First-principles data

1. parallel MgCl2 (top)/PtSe2 (bottom) bilayer along the AbC AbC → AbC BcA sliding path, stacking sequence read from the bottom up, capital letters denote anions, lattice-matched by strain: LDA (remark: not checked against measurements) lattice parameter 3.636 Å, Δ(V_vac,top − V_vac,bottom) -98.4 mV, switchable 2D sheet polarization (half the size of the change in dipole per area normal to the plane) 0.436 pC/m, sliding activation energy out of AbC BcA stacking 13.74 meV per unit cell, sliding barrier per area (out of AbC BcA stacking) 1.200 meV/Å², sliding barrier out of AbC AbC stacking 9.79 meV per unit cell
2. bilayer of SnSSe (S-Sn-Se from the bottom) sliding from AbC AbC to AbC BcA stacking, stacking sequence read from the bottom up, capital letters denote anions: r²SCAN+rVV10 lattice const. (fixed to the 1L value) 3.736 Å
3. bilayer of BiTeBr (Te-Bi-Br from the bottom) sliding from AbC AbC to AbC BcA stacking, stacking sequence read from the bottom up, capital letters denote anions: r²SCAN+rVV10 lattice const. (fixed to the 1L value) 4.276 Å
4. a parallel bilayer of Bi2Se3 sliding from AbCaB CaBcA to AbCaB AbCaB stacking, sites lettered from the bottom, anions in capitals: optB86b-vdW (remark: not checked against measurements) lattice const. (fixed to the 1L value) 4.131 Å
5. antiparallel bilayer of GaSe-type AlS on PtS2 sliding from AbC AccA to AbC BaaB stacking, stacking sequence read from the bottom up, capital letters denote anions, lattice-matched by strain: rev-vdW-DF2 (remark: not checked against measurements) lattice parameter 3.556 Å, Δ(V_vac,top − V_vac,bottom) -90.1 mV, switchable 2D sheet polarization (half the size of the change in dipole per area normal to the plane) 0.399 pC/m, critical interlayer shear stress to slide out of AbC AccA stacking 412 MPa
6. a CuInP2S6-type monolayer of CuGaP2Se6, relaxed from a polar start, dipole pointing up: LDA (remark: not checked against measurements; another form is lower than the polar one) lattice parameter 6.213 Å, thickness between the outermost atomic planes 3.36 Å, 2D electric polarization along the upward surface normal 2.93 pC/m, ΔV (vacuum above minus vacuum below) 0.330 V
7. SnSSe over ZrSe2 (S, Sn and Se planes from the bottom up) under AbC AcB-to-AbC BaC sliding, stacking sequence read from the bottom up, capital letters denote anions, lattice-matched by strain: rev-vdW-DF2 (remark: not checked against measurements) lattice parameter 3.763 Å
8. 5-layer stack of H-MoTe2 in AbA CaC AbA BcB CaC stacking, stacking sequence read from the bottom up, capital letters denote anions: LDA (remark: not checked against measurements) lattice const. (fixed to the 1L value) 3.465 Å, electrostatic potential jump from the vacuum below to the vacuum above -138.6 mV, 2D electric polarization along the upward surface normal -1.227 pC/m